DFT results

According to rev-vdW-DF2, In3SSe2 [P3m1, #156] (at p = 1.5 GPa) has a volume of 27.4 Å³ per atom.